Computed values

We ran r2SCAN ΔSCF on r2SCAN+rVV10 geometries on a surface Hf atom (bonded to 6 O, and to Se of the adsorbate; 1.3 Å below the adsorbate-free surface's top heavy atom; one of 2 alike) beside reacted H2Se (split into HSe (on Hf) and H (on O)) on bare, unpassivated (-111) surface of the monoclinic polymorph of HfO2 (at a coverage of 0.76/nm²) (remark: its lab check passed, but had no case like this; other products may be lower; less sure for a transition metal in a compound) and found that its core-level Hf 4f7/2 binding-energy shift (relative to the substrate's own line) is 0.00 eV, its initial-state part of the Hf 4f7/2 shift (relative to the substrate's own line) is 0.05 eV and its final-state (screening) part of the Hf 4f7/2 shift (relative to the substrate's own line) is -0.05 eV.